formula & symmetry & system & theory & remark & result \\
\hline
PtPdAgAl & P4mm, tetragonal & - & r2SCAN meta-GGA & - & computed energy band gap 0.00 eV \\
MgZn3Se2Te2 & P3m1 & -3.6% biaxial strain in the (0001) plane, other dimensions held & DFT-LDA & - & strain energy E$_{s}$ 30.92 meV/atom; average in-plane stress (tensile positive) -5.431 GPa \\
WMoRuCu & Pmm2, orthorhombic & - & DFT (PBEsol) & - & computed energy band gap 0.00 eV \\
Cu2GaBO4 & I-4 & - & SevenNet-0 (machine-learned potential) & - & E$_{form}$ -1.35 eV atom⁻¹ \\
Mg$_{2}$LaCu & F$\bar{4}$3m, cubic & - & MACE-MPA-0 (machine-learned potential) & - & lowest zone-centre optic mode frequency (negative when imaginary) 66.08 cm⁻¹ \\
NaLi$_{3}$Sr$_{2}$Se$_{4}$ & Cm, monoclinic & - & PET-MAD-S 1.6 (machine-learned potential) & - & VRH shear modulus G 23.01 GPa; E$_{Hill}$ 57.28 GPa; highest phonon frequency at q = 0 for the cell used in the calculation 348.0 cm⁻¹; Li$_{2}$SrSe$_{2}$–Na$_{2}$SrSe$_{2}$ mixing energy (P$\bar{3}$m1 endmembers as reference) 16.77 meV/atom; VRH Poisson's ratio 0.244; aggregate compressional wave velocity V$_{P}$ 4.325 km/s \\
Ca$_{3}$Zn$_{5}$S$_{5}$Se$_{3}$ & P3m1, trigonal & - & HSE06 hybrid DFT & - & computed minimum direct band gap 2.275 eV \\
Zr$_{3}$TiTe$_{8}$ & R$\bar{3}$m, rhombohedral & - & rVV10 & - & average volume per atom 31.5 Å3/atom \\
InNiBi & F$\bar{4}$3m, cubic & - & DFT (PBEsol) & - & average volume per atom 21.3 Å3/atom \\
SrCa$_{3}$Ag$_{6}$In$_{2}$ & R3m, rhombohedral & - & r2SCAN meta-GGA & - & D(E) averaged from about 0.4 eV below to about 0.4 eV above E$_{F}$ 0.471 states/eV per atom \\
BaPtInSn$_{2}$ & Imm2, orthorhombic & +1.6% (001) biaxial strain & r2SCAN meta-GGA & - & average volume per atom 27.5 Å3/atom \\
C15 LaRh$_{2}$ & Fd$\bar{3}$m, cubic & - & HSE06 hybrid DFT & - & E$_{form}$ -0.83 eV atom⁻¹ \\
CuAg2C3N3Se3 & Cm & - & r2SCAN meta-GGA & - & theoretical density 3.523 g cm⁻³; average nearest-neighbour interatomic distance 1.563 Å; a-axis lattice constant 7.498 Å; lattice constant b 12.94 Å; c 6.232 Å; conventional-cell β 112.2 degrees \\
Mg$_{5}$ZnO$_{6}$ & P$\bar{4}$m2, tetragonal & pressure: 3 GPa & r2SCAN meta-GGA & - & average volume per atom 14.0 Å3/atom \\
CdZn$_{4}$O$_{5}$ & I$\bar{4}$m2, tetragonal & - & mTASK & - & effective mass of electrons 0.22 m0 \\
NbWTi2C4 & R3m & - & PET-OMAD-S (machine-learned potential) & - & lowest zone-centre optic mode frequency (negative when imaginary) 87.39 cm⁻¹ \\
Zr$_{2}$ReRh & P4/mmm, tetragonal & - & HSE06 hybrid DFT & - & computed energy band gap 0.00 eV \\
Y$_{3}$IrZn$_{2}$Al$_{3}$ & P$\bar{6}$2m, hexagonal & - & HSE06 hybrid DFT & - & computed energy band gap 0.00 eV \\
LiBS$_{2}$ & I$\bar{4}$2d, tetragonal & - & RPA@r²SCAN & - & E$_{form}$ -1.04 eV atom⁻¹ \\
BaSrPt$_{2}$Ge$_{6}$ & Amm2, orthorhombic & ε_[001] = -0.5%, uniaxial & PET-MAD-S 1.6 (machine-learned potential) & - & average volume per atom 21.1 Å3/atom \\
MgPb$_{2}$Sn$_{2}$Te$_{5}$ & Imm2, orthorhombic & - & DFT (PBEsol) & doubtful: the gap is so narrow that the bands may be inverted & harmonic mean of the directional hole effective masses 0.183 m0 \\
Ti2Cr & Cmcm & +1.2% uniaxial strain along [010] & r2SCAN meta-GGA & - & computed energy band gap 0.00 eV \\
YNiSb & P63/mmc & - & PBEsol+DMFT & - & largest screened d-shell local moment in the paramagnetic phase 0.029 Bohr magnetons; maximum short-time (τ = 0) d-shell moment 0.943 Bohr magnetons; mass enhancement factor 1.080 \\
CGe2Si5 & P3m1 & - & GFN1-xTB (tight binding) & - & lowest zone-centre optic mode frequency (negative when imaginary) 56.93 cm⁻¹ \\
Li$_{2}$BaCaAs$_{2}$ & P$\bar{3}$m1, trigonal & same cell size and shape as Li$_{2}$BaCaP$_{2}$ & DFT-LDA & - & lowest zone-centre optic mode frequency (negative when imaginary) 84.24 cm⁻¹ \\
BaPbTe2 & R-3m & - & PET-OMAD-S (machine-learned potential) & - & VRH shear modulus G 17.11 GPa; E$_{Hill}$ 44.04 GPa; c$_{11}$ 55.94 GPa; c$_{12}$ 18.33 GPa; c$_{13}$ 28.82 GPa; c$_{33}$ 46.07 GPa \\
GeZr2S3Se3 & P3m1 & +1.5% biaxial strain in the (10-10) plane & vdW-DF2 & without LO-TO splitting & ω$_{max}$(Γ) 296 cm⁻¹ \\
WGe$_{2}$ & I4/mmm, tetragonal & - & DFT-LDA & - & D(E) averaged from about 0.2 eV below to about 0.2 eV above E$_{F}$ 0.280 states/eV per atom; average v$_{F}$ 4.645 10⁵ m/s \\
Ir$_{3}$ZnGa$_{2}$ & P4/mmm, tetragonal & - & MACE-MPA-0 (machine-learned potential) & - & K$_{0}$ 231 GPa \\
ZrPt$_{3}$S$_{8}$ & P$\bar{3}$m1, trigonal & - & DFT-LDA & doubtful: it relaxed to a cell whose proportions differ from the given one's by over 8% & E$_{form}$ -0.83 eV atom⁻¹ \\
Ga$_{4}$AlN$_{2}$As$_{3}$ & R3m, rhombohedral & - & DFT (PBEsol) & - & E$_{form}$ -0.20 eV atom⁻¹ \\
Hf$_{2}$ZrNbN$_{4}$ & P$\bar{6}$m2, hexagonal & - & PET-MAD-S 1.6 (machine-learned potential) & - & average volume per atom 11.4 Å3/atom \\